First-principles data

Ba3In2O4S2 in I4/mmm, (101) surface, 4.2 Å film
functional: r²SCAN+D3(BJ)-ATM
surface energy σ: 0.89 J m-2

MgHfZn in P4/nmm, (100) surface, 6.4 Å film
functional: DFT-HSE06
remark: doubtful: it includes the strain energy of another functional's geometry
surface energy σ: 1.44 J m-2

Mg3Sc4Ru in P4/mmm, (110) surface, 4.5 Å film
functional: PET-OMat-S (machine-learned potential)
surface energy σ: 1.06 J m-2

WPt3 in Pmmn, (100) surface, 9.1 Å film
functional: DFT-r2SCAN
surface energy σ: 2.08 J m-2

(010) AgGe2As3 surface in Cc, no. 9, film thickness 12.2 Å
functional: DFT-r2SCAN
surface energy σ: 0.58 J m-2

(110) CaIn2SnBi2 surface in Pmc21, no. 26, film thickness 4.2 Å
functional: DFT-PBEsol
surface energy σ: 0.46 J m-2

(100) ordered In0.2Al0.8Sb surface in I-4, no. 82, film thickness 14.8 Å
functional: DFT-r2SCAN
remark: doubtful: it includes the strain energy of another functional's geometry
surface energy σ: 0.99 J m-2

(110) MnFe3Ni surface in I4mm, no. 107, film thickness 9.8 Å
functional: DFT-r2SCAN
surface energy σ: 2.04 J m-2

(010) Ba2Cu3O5 surface in Immm, no. 71, film thickness 5.9 Å
functional: DFT-HSE06
remark: doubtful: it includes the strain energy of another functional's geometry
surface energy σ: 0.73 J m-2

(100) InGa2Al3P6 surface in C2, no. 5, film thickness 5.9 Å
functional: DFT-r2SCAN
surface energy σ: 1.00 J m-2

(001) V4W5 surface in C2/m, no. 12, film thickness 19.5 Å
functional: DFT-PBEsol
surface energy σ: 3.93 J m-2

(110) RhCo2Al3 surface in P4/mmm, no. 123, film thickness 8.2 Å
functional: DFT-r2SCAN
remark: doubtful
surface energy σ: 2.18 J m-2

SrGaTaO5 in C2/c, (110) surface, 10.4 Å film
functional: DFT-PBEsol
surface energy σ: 0.87 J m-2

(110) TiGeO4 surface in C2/m, no. 12, film thickness 3.5 Å
functional: PBEsol+U
remark: doubtful: it includes the strain energy of another functional's geometry
surface energy σ: 0.66 J m-2

(100) DyAu2Al2 surface in P4/nmm, no. 129, film thickness 4.3 Å
functional: PET-OMat-S (machine-learned potential)
surface energy σ: 1.05 J m-2

(100) Rb2CaCl2I2 surface in I4/mmm, no. 139, film thickness 8.0 Å
functional: DFT-PBEsol
surface energy σ: 0.20 J m-2